DFT results

clean copper (111) surface, HfI4 adsorbed on a full inhibitor layer of pyridine (bound by pyridine → C5H4N* + ½ H2; 4.7 per nm²), less one molecule per cell,, 10 Pa gas pressure, 1.48 nm² cell by transition-state theory on optB88-vdW//r2SCAN+rVV10 (remark: not checked against measurements; the inhibitors move aside, over an unknown barrier; with estimated vibrations) → log10 of the equilibrium site occupancy (fraction of sites) by the intact molecule at 250 °C, neglecting reactions -3.2
silicon (100) surface in the 2×1 reconstruction with one chlorine atom bonded to each dimer atom, reacted XeF2 (split into Xe (with no bond to the surface) and 2 × F (on Si)), 0.85 nm⁻² coverage by r2SCAN on r2SCAN+rVV10 geometries (remark: other products may be lower) → vacuum level (VL) shift due to the adsorbate, referenced to the adsorbate-free surface -0.03 eV
bare Mo(110), C atom (bonded to F and 2 C, and to Mo of the surface) of intact adsorbed hexafluorobutadiene, coverage 0.89 per nm² by RPBE ΔSCF on r2SCAN+rVV10 geometries (remark: its lab check passed, but had no case like this; at best metastable, as a reacted form is lower) → BE(C 1s) relative to the Fermi edge with single-line experimental calibration 285.94 eV
α-aluminum(III) oxide (R-3c), Fe_Al center, charge -2, spin 3/2, about C3 symmetry, nucleus: Al with 6 O at 1.80 to 2.09 Å, 2.76 Å from the atom with the most spin, mean of 3 alike by PBEsol on HSE06 geometries (remark: the isotropic part lacks core polarization) → isotropic component of the aluminum-27 hyperfine interaction -0.89 MHz, axial part b of the aluminum-27 hyperfine interaction (A∥ = A_iso + 2b) 0.89 MHz